| compound | space group | system | theory | remark | result |
|---|---|---|---|---|---|
| cubic BAs | F-43m | Fe on B's site, neutral, 1 unpaired electron | PBEsol | rough, as its spin state depends on the k-points | shortest Fe–As distance around Fe (×4) 2.20 Å; k_stretch(Fe–As) for the 4 nearest As atoms 13.0 eV/Å² |
| GaAs (gallium arsenide) | - | Fe_i, charge state +1, 3 unpaired electrons | r²SCAN | - | interatomic distance r between Fe and its 4th–6th closest As atoms 2.91 Å; Fe–As stretching force constant for the 4th to 6th nearest As atoms 0.9 eV/Å² |